Simulation summary

C2 Ni1 Sr1 in Amm2, #38, hole carriers
functional: r2SCAN + spin-orbit coupling
remark: The undoped crystal's own electrons and holes change the coefficient by 10 μV/K or more up to 10¹⁹ per cm³ at 300 K, up to 10²⁰ at 600 K and up to 10²¹ at 900 K, and the second set's often at heavier doping and lower temperature too. Those values, of which some even have their sign reversed, hang on the gap, and on giving electrons and holes the same relaxation time. r2SCAN usually makes a gap too narrow. HSE06 gives these bands a gap of 0.51 eV
thermoelectric power (TEP) at 600 K with doping of 1e+18 per cubic centimetre: -39 μV K⁻¹
thermoelectric power (TEP) at 600 K with doping of 1e+19 per cubic centimetre: -17 μV K⁻¹
thermoelectric power (TEP) at 600 K with doping of 1e+20 per cubic centimetre: 144 μV K⁻¹
thermoelectric power (TEP) at 600 K with doping of 1e+21 per cubic centimetre: 123 μV K⁻¹

Al1 F6 H6 K1 O2 in Pa-3, #205
functional: r2SCAN
average phonon frequency of the K atoms: 130 cm-1
average phonon frequency of the Al atoms: 449 cm-1
average phonon frequency of the O atoms: 481 cm-1
average phonon frequency of the H atoms: 1614 cm-1
average phonon frequency of the F atoms: 300 cm-1

CuNb13O33 in C2/m
functional: r2SCAN
remark: has imaginary modes; without LO-TO splitting
top zone-centre optical mode: 1001 cm-1

In2 S1 Se2 in C2/m, #12, at 300 K
functional: r2SCAN+rVV10
frequency below which phonons contribute 50% of κ_L in 100 nm grains: 40 cm-1
frequency below which phonons contribute 90% of κ_L in 100 nm grains: 95 cm-1

Cu2 Hg1 Se2 Si1 Te2 in C2, #5
functional: r2SCAN+rVV10
remark: may be too low, without LO-TO splitting
max. phonon frequency: 399 cm-1

Li1 O6 Ta1 Te1 in R3, #146, at 600 K
functional: r2SCAN
median mean free path of heat-carrying phonons: 16 nm
median phonon group velocity (heat-carrying modes): 3.9 km s⁻¹
median phonon scattering time for heat-carrying modes: 4.1 ps

Na8 O18 Si6 Sn1 in R-3m, #166, conduction electrons
functional: HSE06 + spin-orbit coupling
thermoelectric power (TEP) at 900 K with doping of 1e+18 per cubic centimetre: -543 μV K⁻¹
thermoelectric power (TEP) at 900 K with doping of 1e+19 per cubic centimetre: -347 μV K⁻¹
thermoelectric power (TEP) at 900 K with doping of 1e+20 per cubic centimetre: -163 μV K⁻¹

Cd2Mn3O8 in C2/m
functional: r2SCAN+U
square root of the per-axis mean-square displacement (MSD) of Cd at 298 K: 0.075 angstrom
square root of the per-axis mean-square displacement (MSD) of Mn at 298 K: 0.060 angstrom
square root of the per-axis mean-square displacement (MSD) of O at 298 K: 0.076 angstrom

ordered Hf0.5Zr0.5O2 in P-4m2, #115, conduction electrons
functional: r2SCAN + spin-orbit coupling
thermoelectric power (TEP) at 900 K with doping of 1e+18 per cubic centimetre: -742 μV K⁻¹
thermoelectric power (TEP) at 900 K with doping of 1e+19 per cubic centimetre: -544 μV K⁻¹
thermoelectric power (TEP) at 900 K with doping of 1e+20 per cubic centimetre: -352 μV K⁻¹
thermoelectric power (TEP) at 900 K with doping of 1e+21 per cubic centimetre: -190 μV K⁻¹

ilmenite-type ZnSiO3 in R-3, #148, conduction electrons
functional: HSE06 + spin-orbit coupling
thermoelectric power (TEP) at 600 K with doping of 1e+18 per cubic centimetre: -454 μV K⁻¹
thermoelectric power (TEP) at 600 K with doping of 1e+19 per cubic centimetre: -260 μV K⁻¹
thermoelectric power (TEP) at 600 K with doping of 1e+20 per cubic centimetre: -97 μV K⁻¹

Mg2SnSiAs4 in I-4
functional: r2SCAN+rVV10
percentage lattice strain Δa/a at 1% volume dilatation: 0.30
percent change in lattice parameter c per 1% change in volume: 0.39

Ni1 Si1 in Pmmn, #59
functional: r2SCAN
average phonon frequency of the Ni atoms: 199 cm-1
average phonon frequency of the Si atoms: 308 cm-1